First-principles data

| compound | space group | theory | remark | ω_max(Γ) [cm⁻¹] |
|---|---|---|---|---|
| Cd2HgO3 | Imm2 | GGA-PBEsol | without LO-TO splitting | 447 |
| Ir2Zn2B | P4/mbm | PET-OMat-S (machine-learned potential) | without LO-TO splitting | 590 |
| ordered Cs0.25Rb0.75Au | R-3m | GGA-PBEsol | without LO-TO splitting | 80 |
| CaAgF3 | R3c | SevenNet-l3i5 (machine-learned potential) | without LO-TO splitting | 377 |
| Li2MgZnN2 | R3m | PET-OMat-S (machine-learned potential) | without LO-TO splitting | 535 |
| NbMoRuC | P-6m2 | PET-MAD-S 1.6 (machine-learned potential) | without LO-TO splitting | 640 |
| Co4PdNi3 | C2/m | GGA-PBEsol | without LO-TO splitting | 316 |
| AuZn5 | P21/m | PET-MAD-S 1.6 (machine-learned potential) | doubtful; without LO-TO splitting | 178 |
| TiV6Mn2 | C2/m | MACE-MPA-0 (machine-learned potential) | without LO-TO splitting | 283 |
| YSc5S6 | C2/m | PET-MAD-S 1.6 (machine-learned potential) | without LO-TO splitting | 335 |
| CsPbAs | R3m | PET-OMAD-S+D3(BJ) (machine-learned potential) | without LO-TO splitting | 180 |
| LaCuIn2 | Cmcm | GGA-PBEsol | without LO-TO splitting | 169 |
| BaPtGa | P2_13 | PET-OMat-S (machine-learned potential) | without LO-TO splitting | 201 |
| ordered Sc0.4In0.6N | R3m | PET-OMAD-S (machine-learned potential) | without LO-TO splitting | 646 |
| CuCo2As2O8 | P-1 | GGA-PBEsol | without LO-TO splitting | 783 |
| Y2ZrCo2 | Immm | PET-OMat-S (machine-learned potential) | without LO-TO splitting | 199 |